Y2AuSe in Cmcm; DFT (r2SCAN); crystal density: 7.80 g/cm³; energy relative to competing phases: 4 meV/atom; atomisation energy per atom: 5.05 eV atom⁻¹; density of states at the Fermi level: 0.47 per eV per atom
Sn3Se4 in R-3m; r2SCAN+rVV10; mean atomic volume: 26.2 Å3/atom
W6Fe7 in R-3m; DFT (r2SCAN); α_sol (flat surface): 36 %; daylight transmittance at a film thickness of 10 nm: 15 %; quasi-static Q_LSPR (−ε_1/ε_2) at 633 nm: 0.07; reflectivity R(λ = 633 nm): 62 %; reflectance contrast between polarisations at 633 nm: 2 points; imaginary part of the interband dielectric function averaged over 800–2500 nm: 62.0
MgCdSe2(120) surface in Pna21; DFT (r2SCAN); surface formation energy: 0.41 J m-2